Simulation summary

the barium gold bismuth phosphide BaAu2BiP (space group No. 11) was studied in r2SCAN+rVV10, where its interband ε2 (0.5 eV) equals 24, its interband ε2 (0.75 eV) equals 12, its interband ε2 (1 eV) equals 8.7, its interband ε2 (1.25 eV) equals 10, its interband ε2 (1.5 eV) equals 12 and its interband ε2 (2 eV) equals 15.

ErB2C2 (space group No. 127) was studied in r2SCAN meta-GGA, where its interband ε2 (0.5 eV) equals 19, its interband ε2 (0.75 eV) equals 15, its interband ε2 (1 eV) equals 4.9, its interband ε2 (1.25 eV) equals 2.4, its interband ε2 (1.5 eV) equals 1.3 and its interband ε2 (2 eV) equals 5.9.

Within r2SCAN meta-GGA, AgZnSn intermetallic (space group No. 139) is found to have an interband ε2 (0.5 eV) of 55, an interband ε2 (0.75 eV) of 50, an interband ε2 (1 eV) of 54, an interband ε2 (1.25 eV) of 59, an interband ε2 (1.5 eV) of 31 and an interband ε2 (2 eV) of 21.

Within r2SCAN meta-GGA, Ni2PtZn4 (space group I4/mmm) is found to have an interband ε2 (3 eV) of 7.5 and an interband ε2 (5 eV) of 7.5.

Within r2SCAN meta-GGA, Pd2Au3Bi2 intermetallic (space group No. 2) is found to have an interband ε2 (0.5 eV) of 68, an interband ε2 (0.75 eV) of 51, an interband ε2 (1 eV) of 42, an interband ε2 (1.25 eV) of 31, an interband ε2 (1.5 eV) of 27 and an interband ε2 (2 eV) of 23.

Within r2SCAN meta-GGA, Sr2Pd2Sn (space group Fdd2) is found to have an interband ε2 (0.5 eV) of 39, an interband ε2 (0.75 eV) of 37, an interband ε2 (1 eV) of 48, an interband ε2 (1.25 eV) of 34, an interband ε2 (1.5 eV) of 27 and an interband ε2 (2 eV) of 14.

Within r2SCAN meta-GGA, Ni6RhPd intermetallic (space group No. 123) is found to have an interband ε2 (0.5 eV) of 88, an interband ε2 (0.75 eV) of 41, an interband ε2 (1 eV) of 39, an interband ε2 (1.25 eV) of 37, an interband ε2 (1.5 eV) of 32 and an interband ε2 (2 eV) of 25.

Within r2SCAN meta-GGA, Y3Mg3Rh2Ir (space group P-62m) is found to have an interband ε2 (0.5 eV) of 43, an interband ε2 (0.75 eV) of 46, an interband ε2 (1 eV) of 44, an interband ε2 (1.25 eV) of 41, an interband ε2 (1.5 eV) of 27 and an interband ε2 (2 eV) of 20.

the cobalt palladium indium selenide CoPd3In2Se6 (space group No. 164) was studied in r2SCAN meta-GGA, where its interband ε2 (0.5 eV) equals 5.2, its interband ε2 (0.75 eV) equals 16, its interband ε2 (1 eV) equals 36, its interband ε2 (1.25 eV) equals 33, its interband ε2 (1.5 eV) equals 26 and its interband ε2 (2 eV) equals 20.

Within r2SCAN meta-GGA, La4PdAl12 intermetallic (space group No. 229) is found to have an interband ε2 (3 eV) of 17 and an interband ε2 (5 eV) of 8.0.

CuZn5 (space group Amm2) was studied in r2SCAN meta-GGA, where its interband ε2 (0.5 eV) equals 59, its interband ε2 (0.75 eV) equals 18, its interband ε2 (1 eV) equals 7.1, its interband ε2 (1.25 eV) equals 5.8, its interband ε2 (1.5 eV) equals 14 and its interband ε2 (2 eV) equals 44.

Within r2SCAN meta-GGA, the strontium platinum gallium silicide Sr2Pt3GaSi4 (space group No. 115) is found to have an interband ε2 (3 eV) of 7.4 and an interband ε2 (5 eV) of 7.7.

Zr5Mn intermetallic (space group No. 65) was studied in r2SCAN meta-GGA, where its interband ε2 (0.5 eV) equals 77, its interband ε2 (0.75 eV) equals 49, its interband ε2 (1 eV) equals 36, its interband ε2 (1.25 eV) equals 35, its interband ε2 (1.5 eV) equals 31 and its interband ε2 (2 eV) equals 27.

Within r2SCAN meta-GGA, VRu3Ga2 (space group P4/mmm) is found to have an interband ε2 (0.5 eV) of 29, an interband ε2 (0.75 eV) of 24, an interband ε2 (1 eV) of 16, an interband ε2 (1.25 eV) of 19, an interband ε2 (1.5 eV) of 23 and an interband ε2 (2 eV) of 34.

ScNbSi (space group I4/mmm) was studied in r2SCAN meta-GGA, where its interband ε2 (0.5 eV) equals 90, its interband ε2 (0.75 eV) equals 45, its interband ε2 (1 eV) equals 26, its interband ε2 (1.25 eV) equals 21, its interband ε2 (1.5 eV) equals 20 and its interband ε2 (2 eV) equals 20.

Within r2SCAN meta-GGA, Au3InGa2 intermetallic (space group No. 11) is found to have an interband ε2 (0.5 eV) of 124, an interband ε2 (0.75 eV) of 69, an interband ε2 (1 eV) of 45, an interband ε2 (1.25 eV) of 31, an interband ε2 (1.5 eV) of 24 and an interband ε2 (2 eV) of 20.

Within r2SCAN meta-GGA, the yttrium scandium gold silicide YSc2Au4Si4 (space group No. 71) is found to have an interband ε2 (0.5 eV) of 41, an interband ε2 (0.75 eV) of 21, an interband ε2 (1 eV) of 20, an interband ε2 (1.25 eV) of 20, an interband ε2 (1.5 eV) of 22 and an interband ε2 (2 eV) of 23.

Within r2SCAN meta-GGA, AgZn8Ga6 intermetallic (space group No. 148) is found to have an interband ε2 (3 eV) of 8.7 and an interband ε2 (5 eV) of 2.0.

Within r2SCAN meta-GGA, Hf2TaPt9 intermetallic (space group No. 123) is found to have an interband ε2 (3 eV) of 27 and an interband ε2 (5 eV) of 9.7.

Within r2SCAN meta-GGA, Mg8RhZn2 intermetallic (space group No. 12) is found to have an interband ε2 (3 eV) of 8.7 and an interband ε2 (5 eV) of 2.2.

Within r2SCAN meta-GGA, ScPd5Ga2 intermetallic (space group No. 139) is found to have an interband ε2 (3 eV) of 17 and an interband ε2 (5 eV) of 7.1.

Within r2SCAN meta-GGA, YAu3Al7 intermetallic (space group No. 167) is found to have an interband ε2 (3 eV) of 21 and an interband ε2 (5 eV) of 7.1.

Within r2SCAN meta-GGA, PdHg4 intermetallic (space group No. 229) is found to have an interband ε2 (0.5 eV) of 42, an interband ε2 (0.75 eV) of 50, an interband ε2 (1 eV) of 54, an interband ε2 (1.25 eV) of 52, an interband ε2 (1.5 eV) of 28 and an interband ε2 (2 eV) of 10.

Within r2SCAN meta-GGA, Ca3AgSn (space group Cmcm) is found to have an interband ε2 (0.5 eV) of 51, an interband ε2 (0.75 eV) of 29, an interband ε2 (1 eV) of 30, an interband ε2 (1.25 eV) of 26, an interband ε2 (1.5 eV) of 25 and an interband ε2 (2 eV) of 11.

V2FeNi intermetallic (space group No. 123) was studied in r2SCAN meta-GGA, where its interband ε2 (0.5 eV) equals 63, its interband ε2 (0.75 eV) equals 43, its interband ε2 (1 eV) equals 37, its interband ε2 (1.25 eV) equals 33, its interband ε2 (1.5 eV) equals 24 and its interband ε2 (2 eV) equals 20.

BaRuZn3 intermetallic (space group No. 221) was studied in r2SCAN meta-GGA, where its interband ε2 (3 eV) equals 2.9 and its interband ε2 (5 eV) equals 7.7.

Within r2SCAN meta-GGA, V3FeRu2 (space group P4/mmm) is found to have an interband ε2 (3 eV) of 31 and an interband ε2 (5 eV) of 12.

B2 PuRu was studied in r2SCAN meta-GGA, where its interband ε2 (0.5 eV) equals 45, its interband ε2 (0.75 eV) equals 40, its interband ε2 (1 eV) equals 70, its interband ε2 (1.25 eV) equals 48, its interband ε2 (1.5 eV) equals 37 and its interband ε2 (2 eV) equals 21.

Hf4C2TeSe (space group No. 187) was studied in r2SCAN meta-GGA, where its interband ε2 (0.5 eV) equals 40, its interband ε2 (0.75 eV) equals 36, its interband ε2 (1 eV) equals 28, its interband ε2 (1.25 eV) equals 26, its interband ε2 (1.5 eV) equals 22 and its interband ε2 (2 eV) equals 13.

the calcium bismuth oxide CaBi2O5 (space group No. 63) was studied in r2SCAN meta-GGA, where its interband ε2 (0.5 eV) equals 5.3, its interband ε2 (0.75 eV) equals 4.6, its interband ε2 (1 eV) equals 2.0, its interband ε2 (1.25 eV) equals 1.3, its interband ε2 (1.5 eV) equals 0.73 and its interband ε2 (2 eV) equals 0.21.

Within r2SCAN meta-GGA, LaAg8Sn3 (space group P3m1) is found to have an interband ε2 (3 eV) of 9.5 and an interband ε2 (5 eV) of 4.7.

TaCoRuGa intermetallic (space group No. 216) was studied in r2SCAN meta-GGA, where its interband ε2 (0.5 eV) equals 30, its interband ε2 (0.75 eV) equals 20, its interband ε2 (1 eV) equals 11, its interband ε2 (1.25 eV) equals 12, its interband ε2 (1.5 eV) equals 18 and its interband ε2 (2 eV) equals 16.